DFT results

Q: What does r²SCAN give for OsBeSi in Pnma?
A: The calculated density is 10.74 g/cm³, the E_hull (compound itself excluded from the hull) is 88 meV/atom, the atomization energy per atom is 5.96 eV per atom and the DOS(EF) is 0.02 per eV per atom.